## FePtPd14 (Amm2)
PET-OMat-S (machine-learned potential) results
minimum optical phonon frequency ω_min at the Γ point (imaginary modes negative): 53.02 1/cm

## VW2Pd12 (I4/m, #87)
DFT (r2SCAN) results
formation enthalpy: -0.1 eV/atom

## Pb2Bi2S5 (P3m1, #156), 21% unlike-species pairs, P3m1 ordering
PET-OMAD-S (machine-learned potential) results
remark: doubtful: it includes the strain energy of another functional's geometry
formation enthalpy: -0.4 eV/atom

## NiAu2 (C2/m, #12), 16 GPa
PBEsol+DMFT results
maximum dynamically screened moment of a d shell in the paramagnetic state: 0.313 μ_B
largest unscreened (instantaneous) d-shell local moment: 1.000 μ_B
quasiparticle mass renormalization: 2.066

## BaNiO2 (P3121, #152)
hybrid DFT (HSE06) results
highest spin magnetic moment among all atomic sites: 1.685 μ_B

## Li2SrSe2 (P-3m1, #164)
hybrid DFT (HSE06) results
calculated band gap: 3.8 eV

## Au4CuGa (Cmmm)
HSE12 results
remark: doubtful: it relaxed to a cell whose proportions differ from the given one's by over 8%
calculated band gap: 0.0 eV

## Ca2Ir4InGe3 (P-4m2)
DFT (r2SCAN) results
a-axis lattice constant: 4.208 Å
lattice parameter c: 10.55 Å
mass per unit volume: 10.50 g cm⁻³
mean NN distance: 2.630 Å

## La2Ni2SnSiAs2 (P4mm), +0.5% biaxial strain in the (001) plane
PET-MAD-S 1.6 (machine-learned potential) results
V/N: 21 Å^3/atom

## Tl2AgSb (Amm2, #38)
DFT (r2SCAN) results
formation enthalpy: 0.1 eV/atom

## Co3Si (Pm-3m)
hybrid DFT (HSE06) results
calculated band gap: 0.0 eV
experiment: Co3Si (phase not stated): band gap 0 eV (metallic, no gap)

## Mn2B (I4/mcm, #140), 2 GPa
DFT (r2SCAN) results
a-axis lattice constant: 5.012 Å
lattice parameter c: 4.063 Å
mass per unit volume: 7.852 g cm⁻³
mean NN distance: 2.106 Å
minimum first-shell distance around B: 2.032 Å
longest B bond length in the first coordination shell: 2.143 Å
experiment: Mn2B (CuAl2 type, I4/mcm) at ambient pressure: a = 5.148, c = 4.208 Å (X-ray diffraction), density 7.19 g/cm³ (X-ray density, X-ray diffraction)